First-principles data

Formula & Space group & System & Theory & Vertical distance of nitrogen above the slab's uppermost atom [Å] & Closest contact distance from adsorbed nitrogen to any aluminum atom [Å] \\
\hline
ruthenium monoaluminide (RuAl) & Pm$\bar{3}$m, #221 & freestanding 1.04-nm-thick (100)-oriented thin film, 7 atomic layers, Al-terminated on both sides, ordered N adlayer of 5.6 atoms/nm² on the top surface & r²SCAN & 0.62 & 1.78 \\